First-principles data

| Crystal | Space group | Case | experiment | Theory | Remark | Formation energy per atom [eV per atom] |
|---|---|---|---|---|---|---|
| WSTe | P-6m2 | - | - | PET-OMat-S (machine-learned potential) | doubtful: it includes the strain energy of another functional's geometry | -0.35 |
| SnMoS$_{4}$ | P-6m2 | - | - | PET-MAD-S 1.6 (machine-learned potential) | doubtful: it includes the strain energy of another functional's geometry | -0.50 |
| ZrPtSi | Pnma | - | - | PBE | - | -1.17 |
| W$_{2}$S$_{3}$Se | P-3m1 | - | - | MACE-MPA-0 (machine-learned potential) | doubtful: it includes the strain energy of another functional's geometry | -0.74 |
| PbAl$_{2}$HfO$_{6}$ | P4/mmm | - | - | MS2 | doubtful: it includes the strain energy of another functional's geometry | -2.51 |
| AuBiCl$_{4}$ | C2/m | - | - | PBE+D4 | - | -0.66 |
| TaNiAl | Cmmm | - | - | MACE-MPA-0 (machine-learned potential) | doubtful: it relaxed to a cell whose proportions differ from the given one's by over 8% | -0.26 |
| AuNiPdSb | P3m1 | - | - | PBEsol | - | 0.07 |
| Ag2ClBr | P3m1 | - | - | vdW-DF-C09 | - | -0.45 |
| HfZrCrN$_{3}$ | P3m1 | - | - | RPBE | - | -1.13 |
| GaIn$_{7}$N$_{8}$ | Pmm2 | - | - | SevenNet-0 (machine-learned potential) | - | 0.00 |
| MoSTe | R3m | - | - | LDA | - | -0.65 |
| NaLaVO$_{4}$ | I4mm | FM state | - | revPBE | - | -2.45 |
| 6H-SiC | - | initially P63mc, polymorph 2 | formation enthalpy = -65.2 kJ/mol, or -0.338 eV/atom (6H, 298 K) | PBEsol | doubtful: it includes the strain energy of another functional's geometry | -0.27 |
| LiAlTe$_{2}$ | R3m | - | - | PBE | - | -0.62 |
| In4AsSb3 | Amm2 | - | - | PET-OMAD-S (machine-learned potential) | - | -0.09 |